## Hf3Os2Ir (P-3m1, #164)
r²SCAN results
largest atomic magnetic moment: 0.34 Bohr magnetons
net magnetization: 0.07 T
magnitude of the spin polarization at the Fermi level: 63 %
energy by which FM order is favored over the best competing order: 6 meV per magnetic atom

## V2MoO8 (Cmm2)
DD-r2SCANH with spin-orbit coupling results
minimum direct energy gap less the fundamental gap with the dielectric-dependent hybrid DD-r²SCANH: 0.50 eV

## Mn3ZnGa (I4mm)
r²SCAN results
ΔEf: -0.12 eV/atom

## LiCoP3O9 (P2_12_12_1, #19)
r2SCAN+U results
remark: the magnetic order is undecided
largest atomic magnetic moment: 2.63 Bohr magnetons
net magnetization: 0.22 T